Calculated properties

| formula | case | functional | remark | result |
|---|---|---|---|---|
| Mo in place of one Sc atom 2.6 Å below the Al/Sc-terminated Al3Sc(111) surface | - | RPBE on rescaled rev-vdW-DF2 geometries | the same calculation in rev-vdW-DF2 missed its lab check on pure metals; run without spin, though it may be magnetic | substitution energy of Mo for Sc relative to bulk Mo and bulk Sc 0.89 eV; ΔE_seg (this site minus the equivalent site at 4.9 Å depth) -0.43 eV |
| the gas-phase reaction Hf(CH3)2Cp2 + Si(OH)(NH2)3 → Hf(OSi(NH2)3)(CH3)Cp2 + CH4 | second reactant: a molecular model of a silanol on nitride; surface modeled: silicon nitride | PBE0-D3(BJ)//ωB97X-D3(BJ) | not checked against measurements | ΔHr(T = 298 K) -188.5 kJ/mol |
| amorphous In-Ga-Zn-O (In:Ga:Zn = 4:2:3) | O atom (bonded to 1 In and 2 Zn; 3.94 Å from the defect) at interstitial H (charge -1; as a hydroxyl; nearest metals Zn at 2.3 Å, Zn at 2.3 Å, Zn at 2.5 Å, In at 2.7 Å and In at 3.1 Å) | LAK on r2SCAN geometries | such values missed their lab check; a learned potential made the glass; it may ionize in a larger cell; metals trap two of the electrons, and in HSE06 such forms are almost never as stable as charge +1 | NQCC C_Q for ¹⁷O 4.00 MHz |
| gaseous AlMe2(CH2tBu) | - | PBE0-D3(BJ) | - | molecular dipole moment 0.06 D; ε_HOMO -7.12 eV; calculated ε_LUMO − ε_HOMO 6.69 eV; ZPVE 575.8 kJ/mol; standard molar entropy at 298 K 465 J/(mol K); harmonic wavenumber of the most intense infrared absorption 706 cm^-1 |
| GaP(110) surface without adsorbates | reaction Zn (adatom) + Ga (top layer) → Zn (top layer) + Ga (adatom) (an adatom's exchange into the top layer), 1.25 nm² simulation cell | rev-vdW-DF2//r2SCAN+rVV10 | not checked against measurements | net energy change on reaction, ΔE 0.09 eV; ΔE to the best-site product found -0.23 eV |
| tetragonal P42/nmc HfO2 with Sc substituting 12.5% of the cation sites and charge-compensating vacancies on 3.12% of the O sites | in-plane lattice fixed to the polar phase's (001) plane at +2% biaxial strain, most stable orientation of this phase, one Hf28Sc4O62 special quasirandom structure | r2SCAN+rVV10 | the tetragonal cell is distorted, and is tetragonal only on average | Q_Bader(Sc), mean 2.12 e; Q_Bader(Hf), mean 2.72 e; Q_Bader(O), mean -1.37 e |
| C in place of one Ni atom 2.0 Å below the ferromagnetic Ni(111) surface | C relaxes off the site | RPBE on rescaled rev-vdW-DF2 geometries | the same calculation in rev-vdW-DF2 missed its lab check on pure metals | substitution energy with C referenced to gas-phase CH4 minus 2 H2 and Ni to ferromagnetic bulk Ni 3.05 eV; ΔE_seg (this site minus the equivalent site at 4.0 Å depth) -0.36 eV |
| rutile TiO2 with 2 Al_Ti and 1 V_O per 16-f.u. cell | (110) film with in-plane lattice fixed to SnO2, most favorable arrangement found, P1 symmetry, a ≤ b in the ideal rutile frame | PBEsol on r2SCAN+rVV10 geometries | this method missed its lab check; the rutile cell can't hold a distortion that may lower it; for one orientation of the dopants | electronic dielectric constant along a 5.78; optical dielectric constant along the b axis 5.81; high-frequency dielectric constant along c 6.57 |
| a-InGaZnO4 at a low density of 4.75 g/cm³ | O atom (neighbours Ga at 1.85 Å (which has 4 O), In at 2.20 Å (4 O), In at 2.22 Å (5 O), In at 2.32 Å (4 O); 2.76 Å from the defect) at an O vacancy holding one H (charge 0; as H on metal; the missing O was bonded to 1 In, 1 Ga and 1 Zn; nearest metals In at 1.7 Å, Zn at 2.2 Å, Zn at 3.2 Å, In at 3.4 Å and Ga at 3.4 Å) | r2SCAN meta-GGA | not checked against measurements; a learned potential made the glass; this form is never the stable one in HSE06 | Fermi contact coupling A_iso of ¹⁷O -52.2 MHz; smallest-magnitude ¹⁷O A-tensor principal component -43.4 MHz; principal value of A(¹⁷O) with the second-largest magnitude -43.7 MHz; ¹⁷O hyperfine principal value (largest in magnitude) -69.5 MHz |
| regular Si-O bond near the interface of HfO2/SiO2 on Si(001) | 1.7 Å into the amorphous SiO2 from interface 1, the upper (001) face of Si against SiO2, total charge 0, reaction: among the atoms of Si-O + H2O, a step that breaks Hf-O and O-H and forms O-H and Si-O | HISS | one path at one site in one model; a more direct path may be much lower; an end point may not be fully relaxed; not checked against measurements | apparent reaction barrier measured from the isolated neutral site and gaseous H2O 1.60 eV |
| gaseous HfCp2(OtBu)2 | - | PBE0-D3(BJ) | - | shortest Hf–C bond distance between the central atom and a ligand 2.550 Å; longest center-to-ligand Hf-C distance 2.570 Å; Hf-O bond distance, center to ligand 1.927 Å; IAO net atomic charge on the central hafnium atom 1.42 e; q(Hf) of the central atom from Bader analysis 2.46 e |
| gas-phase DEA pathway of Ni(CO)3(N2) with Ni(CO)2(N2)⁻ as the ionic fragment and CO as the neutral fragment | - | ωB97M-V//ωB97X-D3(BJ) | not checked against measurements; the double hybrid and the other functionals disagree | 0 K thermochemical limit for the reaction 0.38 eV |